Simulation summary

r2SCAN ΔSCF on r2SCAN+rVV10 geometries run on Si0.5Ge0.5(100)-(2×1), with one H on each dimer atom, C atom (in C3H7O2; bonded to 3 H and C) of reacted EtCOOH (turned into C3H7O2 (with H from the slab, on Si)), coverage 0.82 per nm² (remark: one random arrangement of the alloy; other products may be lower) finished: C 1s XPS binding energy referred to the vacuum level of the surface before adsorption and calibrated to a single measured peak = 289.80 eV
r2SCAN ΔSCF on r2SCAN+rVV10 geometries run on α-quartz SiO2(0001) with 9.7 geminal silanols per nm², C atom (bonded to 3 H and Al; one of 3 alike) of intact adsorbed AlMe3, coverage 0.70 per nm² (remark: its lab check passed, but had no case like this) finished: C 1s XPS binding energy referred to the vacuum level of the surface before adsorption and calibrated to a single measured peak = 288.30 eV
r2SCAN ΔSCF on r2SCAN+rVV10 geometries run on bare, unpassivated NiSi(010) (space group No. 62, Pnma setting, b shortest), C atom (bonded to H and 2 C, and to Si of the surface) of intact adsorbed pyridine, coverage 0.89 per nm² (remark: its lab check passed, but had no case like this; the thin slab distorts; the surface is metastable, as it has a lower form) finished: C 1s XPS peak position on a Fermi-referenced binding-energy scale calibrated with one measured line = 284.80 eV
RPBE ΔSCF on r2SCAN+rVV10 geometries run on gaseous 1,3-diisopropyltriazene (Htriaz), C atom (bonded to 3 H and C; C-C 1.52 Å; one of 2 alike), isolated molecule finished: C 1s CEBE (vs. vacuum, calibrated to one measured line) = 290.15 eV, ΔE_B(C 1s) relative to C bound to 4 H in CH₄(g) = -0.69 eV
HSE06 ΔSCF on r2SCAN+rVV10 geometries run on β-Si3N4(0001) with 6.0 NH2 and 6.0 NH per nm², C atom (in C4H15HfN4; bonded to 3 H and N; one of 4 alike) of the adsorbed product of the step N-Hf(NMe2)3* + N2H4 → N-Hf(NMe2)2(NHNH2)* + HNMe2 (earlier: Hf(NMe2)4 binds at N-H and loses NMe2 as HNMe2), coverage 0.67 per nm² (remark: its lab check passed, but had no case like this; the product may have lower forms) finished: C 1s XPS binding energy referred to the vacuum level of the surface before adsorption and calibrated to a single measured peak = 289.23 eV
r2SCAN ΔSCF on r2SCAN+rVV10 geometries run on gaseous N,N'-dimethyl-2,4-pentanediimine (enamine) (Hnacnac), C atom (bonded to 3 H and C; C-C 1.50 Å), isolated molecule finished: C 1s CEBE (vs. vacuum, calibrated to one measured line) = 290.70 eV, ΔE_B(C 1s) relative to C bound to 4 H in CH₄(g) = -0.14 eV, C 1s XPS shift due to initial-state effects, relative to C with 4 bonded H neighbors in CH₄ vapor = 0.62 eV, C 1s final-state shift (screening part only) vs. C bonded to 4 H in CH₄(g) = -0.76 eV
RPBE ΔSCF on r2SCAN+rVV10 geometries run on bare W(110) surface, C atom (in C4H4; bonded to H and C, and to 3 W of the surface) of reacted thiophene (split into C4H4 (on W) and S (on W)), coverage 0.88 per nm² (remark: its lab check passed, but had no case like this; other products may be lower) finished: C 1s XPS peak position on a Fermi-referenced binding-energy scale calibrated with one measured line = 283.79 eV
HSE06 ΔSCF on r2SCAN+rVV10 geometries run on HfO₂ (amorphous, 6.7 surface OH per nm²), C atom (bonded to 3 H and Al; C-Al 1.96 Å) of intact adsorbed AlMe2Cl, coverage 0.84 per nm² (remark: its lab check passed, but had no case like this; one small patch, and a learned potential made the glass) finished: C 1s XPS binding energy referred to the vacuum level of the surface before adsorption and calibrated to a single measured peak = 287.59 eV
r2SCAN ΔSCF on r2SCAN+rVV10 geometries run on bare Al(111) surface, C atom (bonded to 3 H and Al; one of 2 alike) of intact adsorbed AlMe2Cl, coverage 0.91 per nm² (remark: its lab check passed, but had no case like this) finished: C 1s XPS peak position on a Fermi-referenced binding-energy scale calibrated with one measured line = 283.32 eV
PBEsol ΔSCF on r2SCAN+rVV10 geometries run on bare RuAl(110) surface, C atom (bonded to H and 2 C, and to Ru of the surface) of intact adsorbed hexafluoroacetylacetone (enol), coverage 1.00 per nm² (remark: its lab check passed, but had no case like this) finished: C 1s XPS peak position on a Fermi-referenced binding-energy scale calibrated with one measured line = 284.37 eV
r2SCAN ΔSCF on r2SCAN+rVV10 geometries run on bare Co(0001), C atom (in CH3; bonded to 3 H, and to 3 Co of the surface; one of 2 alike) of reacted GaMe3 (split into CH3Ga (on Co) and 2 × CH3 (on Co)), coverage 1.19 per nm² (remark: its lab check passed, but had no case like this; other products may be lower) finished: C 1s XPS peak position on a Fermi-referenced binding-energy scale calibrated with one measured line = 283.86 eV
PBEsol ΔSCF on r2SCAN+rVV10 geometries run on Ru(0001) with one hcp-bound O atom per four top-layer Ru atoms (2×2 periodicity), C atom (bonded to 3 H and C; C-C 1.52 Å) of intact adsorbed SiMe3(NEt2), coverage 0.99 per nm² (remark: its lab check passed, but had no case like this; the hole is probably overscreened in this small cell) finished: C 1s XPS peak position on a Fermi-referenced binding-energy scale calibrated with one measured line = 284.95 eV
r2SCAN ΔSCF on r2SCAN+rVV10 geometries run on p(2×1)-O/Mo(110) (0.5 ML, threefold hollow), C atom (in CO; bonded to O, and to 3 Mo of the surface) of reacted tricarbonyl(2,3-dimethylbutadiene)ruthenium (split into C8H10O2Ru (on Mo and O) and CO (on Mo)), coverage 0.89 per nm² (remark: its lab check passed, but had no case like this; other products may be lower) finished: C 1s XPS peak position on a Fermi-referenced binding-energy scale calibrated with one measured line = 285.30 eV
PBEsol ΔSCF on r2SCAN+rVV10 geometries run on amorphous Al2O3 with 7.2 OH per nm², C atom (in C12H33HfN4; bonded to 3 H and N; one of 4 alike) of reacted Hf(NEtMe)4 (turned into C12H33HfN4 (with H from the slab, on O)), coverage 0.45 per nm² (remark: its lab check passed, but had no case like this; one small patch, and a learned potential made the glass; the surface is metastable, as it has a lower form; other products may be lower) finished: C 1s XPS binding energy referred to the vacuum level of the surface before adsorption and calibrated to a single measured peak = 290.56 eV
r2SCAN ΔSCF on r2SCAN+rVV10 geometries run on clean a-InGaZnO₄ slab, C atom (bonded to 2 H, C and Al, and to Zn of the surface) of intact adsorbed AlEt3, coverage 0.86 per nm² (remark: its lab check passed, but had no case like this; one small patch, and a learned potential made the glass; at best metastable, as a reacted form is lower) finished: C 1s XPS binding energy referred to the vacuum level of the surface before adsorption and calibrated to a single measured peak = 290.18 eV
RPBE ΔSCF on r2SCAN+rVV10 geometries run on (2×2)-O_fcc/Ir(111) at θ_O = 0.25, C atom (in CH3In; bonded to 3 H and In) of reacted InMe3 (split into CH3In (on Ir) and 2 × CH3 (on Ir)), coverage 0.98 per nm² (remark: its lab check passed, but had no case like this; other products may be lower) finished: C 1s XPS peak position on a Fermi-referenced binding-energy scale calibrated with one measured line = 283.92 eV
HSE06 ΔSCF on r2SCAN+rVV10 geometries run on diamond(111), with one H on each top C atom finished: BE(C 1s) relative to E_vac for interior atoms ~2 Å beneath the surface (single-line experimental calibration) = 288.22 eV
r2SCAN ΔSCF on r2SCAN+rVV10 geometries run on AlN(0001) with three NH₂ and one NH₃ per four outermost Al atoms, one on each, C atom (in CHO2, which has no bond to the surface; bonded to H and 2 O) of reacted HCOOH (split into CHO2 (with no bond to the surface) and H (on N)), coverage 1.00 per nm² (remark: its lab check passed, but had no case like this; the slab has an unscreened polarization field; the slab's own field lowers the top's lines by roughly 0.55 eV against the substrate's; other products may be lower) finished: C 1s XPS binding energy referred to the vacuum level of the surface before adsorption and calibrated to a single measured peak = 291.65 eV
RPBE ΔSCF on r2SCAN+rVV10 geometries run on gaseous N,N'-diisopropyl-N'',N''-dimethylguanidine (Hguan), C atom (bonded to 3 H and N; one of 2 alike), isolated molecule finished: C 1s CEBE (vs. vacuum, calibrated to one measured line) = 290.93 eV, ΔE_B(C 1s) relative to C bound to 4 H in CH₄(g) = 0.09 eV
PBEsol ΔSCF on r2SCAN+rVV10 geometries run on Si(100)-(2×1) with the dangling bond of every dimer atom saturated by one H, C atom (in C5H6F3O2; bonded to H and 2 C) of reacted trifluoroacetylacetone (enol) (turned into C5H6F3O2 (with H from the slab, on Si)), coverage 0.85 per nm² (remark: its lab check passed, but had no case like this; other products may be lower) finished: C 1s XPS binding energy referred to the vacuum level of the surface before adsorption and calibrated to a single measured peak = 288.93 eV
r2SCAN ΔSCF on r2SCAN+rVV10 geometries run on gaseous cyclopentadiene (CpH), C atom (bonded to 2 H and 2 C), isolated molecule finished: C 1s CEBE (vs. vacuum, calibrated to one measured line) = 290.94 eV, ΔE_B(C 1s) relative to C bound to 4 H in CH₄(g) = 0.10 eV, C 1s XPS shift due to initial-state effects, relative to C with 4 bonded H neighbors in CH₄ vapor = 0.79 eV, C 1s final-state shift (screening part only) vs. C bonded to 4 H in CH₄(g) = -0.69 eV
RPBE ΔSCF on r2SCAN+rVV10 geometries run on bare Ta(110) surface, C atom (in C2H3O; bonded to 3 H and C) of reacted acetic acid (split into C2H3O (on Ta) and OH (on Ta)), coverage 0.81 per nm² (remark: other products may be lower) finished: C 1s XPS peak position on a Fermi-referenced binding-energy scale calibrated with one measured line = 284.80 eV
PBEsol ΔSCF on r2SCAN+rVV10 geometries run on gaseous (1,3-cyclohexadiene)(methylcyclopentadienyl)iridium (Ir(MeCp)(chd)), C atom (bonded to 3 C and Ir), isolated molecule (remark: its lab check passed, but lacked some of these elements) finished: C 1s CEBE (vs. vacuum, calibrated to one measured line) = 290.54 eV, ΔE_B(C 1s) relative to C bound to 4 H in CH₄(g) = -0.30 eV
r2SCAN ΔSCF on r2SCAN+rVV10 geometries run on bare TiN(100), C atom (bonded to 2 C, and to Ti of the surface; one of 2 alike) of intact adsorbed 3-hexyne, coverage 0.86 per nm² (remark: its lab check passed, but had no case like this; a bond of the surface opens) finished: C 1s XPS peak position on a Fermi-referenced binding-energy scale calibrated with one measured line = 283.16 eV